Q: What does HSE06 give for a (101)-oriented surface of MgO₄ZnZr in Imma (terminated by a half layer of Mg over Zn, from the bulk band edges)?
A: The electron affinity (EA) is 0.89 eV.